compound & symmetry & functional & E_mix (ref. Sb4S3Te3 and Sb4Se3Te3, both P1) [meV/atom] \\
\hline
Sb4Se2STe3 & P1 & PBE+D3(BJ) & 0.689 \\